## an O vacancy with added F near the interface of monoclinic HfO2(001) on amorphous SiO2, 0.7 Å into the monoclinic HfO2 from interface 1
HISS results
remark: one site in one model; shallow levels aren't counted; its rebonding leaves an atom further out short of a bond
preferred charge state with EF at the top of the valence band of monoclinic HfO2: 1 e
q_stable (EF at CBM of m-HfO2): -1 e